{"formula": "MoRu5", "sg": "P-6m2", "case": "W substituting for Mo, 25% W", "xc": "DFT (PBEsol)", "near-Fermi-level density of states (DOS, window half-width ≈ 0.4 eV) [states/eV per atom]": 0.891}
{"formula": "orthorhombic Pd3HfSc2Ge3", "sg": "Amm2", "case": "neutral Ge-site vacancy (next to 2 Hf, 3 Pd and 4 Sc), simulation box of 36 atoms", "xc": "HSE06 hybrid DFT", "near-Fermi-level density of states (DOS, window half-width ≈ 0.4 eV) [states/eV per atom]": 0.397}
{"formula": "tetragonal IrNb", "sg": "P4/mmm", "case": "Pd dopant on an Ir site, sublattice concentration 1/16", "xc": "DFT (PBEsol)", "near-Fermi-level density of states (DOS, window half-width ≈ 0.4 eV) [states/eV per atom]": 0.787}
{"formula": "tetragonal RhCaN", "sg": "P4/mmm", "case": "F dopant on a N site, sublattice concentration 1/8", "xc": "HSE06 hybrid DFT", "near-Fermi-level density of states (DOS, window half-width ≈ 0.4 eV) [states/eV per atom]": 0.332}
{"formula": "Ti2In3", "sg": "P4/m", "xc": "WC", "near-Fermi-level density of states (DOS, window half-width ≈ 0.4 eV) [states/eV per atom]": 0.695}
{"formula": "hexagonal NiPdFe", "sg": "P-6m2", "xc": "AM05", "near-Fermi-level density of states (DOS, window half-width ≈ 0.4 eV) [states/eV per atom]": 0.865, "spin polarisation in the vicinity of the Fermi level [%]": -56.76, "largest local spin magnetic moment μ_spin [Bohr magnetons]": 2.878}
{"formula": "monoclinic In9Rh2", "sg": "P2_1/c", "xc": "HSE06 hybrid DFT", "near-Fermi-level density of states (DOS, window half-width ≈ 0.4 eV) [states/eV per atom]": 0.272}
{"formula": "trigonal tantalum disilicide", "sg": "P3_212", "case": "La dopant on a Ta site, sublattice concentration 1/9", "xc": "HSEsol+SOC", "near-Fermi-level density of states (DOS, window half-width ≈ 0.4 eV) [states/eV per atom]": 0.220}
{"formula": "Sr2ScRuO6", "sg": "C2/m", "case": "neutral Sr vacancy, 30-atom cell", "xc": "DFT (PBEsol)", "remark": "not the ground state; doubtful: the moment doesn't fit the electron count, so bands are partly filled on this k-mesh", "near-Fermi-level density of states (DOS, window half-width ≈ 0.4 eV) [states/eV per atom]": 0.371, "spin polarisation in the vicinity of the Fermi level [%]": 15.63, "net magnetic moment of the simulation cell (spin only) [Bohr magnetons]": 2.16, "largest local spin magnetic moment μ_spin [Bohr magnetons]": 1.047}
{"formula": "cubic FeMnAs", "sg": "F-43m", "case": "Mo dopant on a Mn site, sublattice concentration 1/8", "xc": "DFT (PBEsol)", "near-Fermi-level density of states (DOS, window half-width ≈ 0.4 eV) [states/eV per atom]": 0.604, "spin polarisation in the vicinity of the Fermi level [%]": 93.66, "net magnetic moment of the simulation cell (spin only) [Bohr magnetons]": 15, "largest local spin magnetic moment μ_spin [Bohr magnetons]": 2.513}
{"formula": "orthorhombic Cu5Pd", "sg": "Cmmm", "case": "Zn dopant on a Pd site, Zn doping level: 16.7%", "xc": "MGGAC", "near-Fermi-level density of states (DOS, window half-width ≈ 0.4 eV) [states/eV per atom]": 0.288}
{"formula": "C11b AlCr2", "xc": "DFT (PBEsol)", "near-Fermi-level density of states (DOS, window half-width ≈ 0.4 eV) [states/eV per atom]": 0.770}
{"formula": "trigonal ZnAg7Au3", "sg": "P3", "xc": "DFT (PBEsol)", "remark": "doubtful", "near-Fermi-level density of states (DOS, window half-width ≈ 0.4 eV) [states/eV per atom]": 0.247}
{"formula": "cubic GaCuPdHf", "sg": "F-43m", "xc": "HSE06 hybrid DFT", "near-Fermi-level density of states (DOS, window half-width ≈ 0.4 eV) [states/eV per atom]": 0.272}
{"formula": "cubic Zn2AgPd", "sg": "Fm-3m", "case": "Pt dopant on a Pd site, sublattice concentration 1/8", "xc": "SOGGA", "near-Fermi-level density of states (DOS, window half-width ≈ 0.4 eV) [states/eV per atom]": 0.314}
{"formula": "cubic Laves phase Fe2Yb", "case": "neutral Yb-site vacancy, simulation box of 24 atoms", "xc": "PBEsol+SOC", "remark": "doubtful", "near-Fermi-level density of states (DOS, window half-width ≈ 0.4 eV) [states/eV per atom]": 1.293}
{"formula": "hexagonal Sc4As3Te", "sg": "P6_3/mmc", "case": "P dopant on an As site (site 1 of 2), sublattice concentration 1/18", "xc": "DFT (PBEsol)", "near-Fermi-level density of states (DOS, window half-width ≈ 0.4 eV) [states/eV per atom]": 0.289}
{"formula": "trigonal Y3PBi2", "sg": "P-3m1", "xc": "r2SCAN meta-GGA", "near-Fermi-level density of states (DOS, window half-width ≈ 0.4 eV) [states/eV per atom]": 0.171}
{"formula": "monoclinic Al6Ag6Ca", "sg": "C2/m", "case": "neutral Ag-site vacancy (site 2 of 3), simulation box of 26 atoms", "xc": "DFT-LDA", "near-Fermi-level density of states (DOS, window half-width ≈ 0.4 eV) [states/eV per atom]": 0.306}
{"formula": "Ti3GaN", "sg": "R-3m", "xc": "TASK", "near-Fermi-level density of states (DOS, window half-width ≈ 0.4 eV) [states/eV per atom]": 0.969}
{"formula": "tetragonal Ga2Cu5Au", "sg": "I4/mmm", "case": "Fe dopant on a Cu site (next to 8 Cu and 4 Ga), sublattice concentration 1/20", "xc": "r2SCAN meta-GGA", "near-Fermi-level density of states (DOS, window half-width ≈ 0.4 eV) [states/eV per atom]": 0.318, "spin polarisation in the vicinity of the Fermi level [%]": -10.68, "net magnetic moment of the simulation cell (spin only) [Bohr magnetons]": 2.73, "largest local spin magnetic moment μ_spin [Bohr magnetons]": 2.869}
{"formula": "tetragonal Ir2Ca2GeSi", "sg": "P4mm", "case": "neutral Ca-site vacancy (14-fold site), simulation box of 24 atoms", "xc": "DFT (PBEsol)", "near-Fermi-level density of states (DOS, window half-width ≈ 0.4 eV) [states/eV per atom]": 0.462}
{"formula": "Nb2WAlC2", "sg": "P63mc", "case": "Sn substituting for Al, 1 in 8", "xc": "TM", "near-Fermi-level density of states (DOS, window half-width ≈ 0.4 eV) [states/eV per atom]": 0.428}
{"formula": "K2IrO4", "sg": "C2/m", "case": "neutral Ir vacancy, 28-atom cell", "xc": "r2SCAN meta-GGA", "near-Fermi-level density of states (DOS, window half-width ≈ 0.4 eV) [states/eV per atom]": 0.359, "spin polarisation in the vicinity of the Fermi level [%]": 61.54, "net magnetic moment of the simulation cell (spin only) [Bohr magnetons]": 0.998}